Crystal & Case & Method & Remark & d_min(Mo–O) [angstrom] & max. Mo-O bond distance [angstrom] & Smallest bonded Mo–Mo distance [angstrom] & Length of the longest molybdenum–molybdenum bond [angstrom] & Surface–adsorbate Mo–O bond length [angstrom] \\
\hline
half-monolayer (2×1) phase of O in triply coordinated sites on Mo(110) & surface Mo atom (bonded to 2 O and 10 Mo, and to O of the adsorbate; 1.1 Å below the adsorbate-free surface's top heavy atom) beside intact adsorbed CF3COOH, coverage 0.89 per nm² & r2SCAN+rVV10 & at best metastable, as a reacted form is lower & 2.07 & 2.09 & 2.61 & 3.18 & 2.26 \\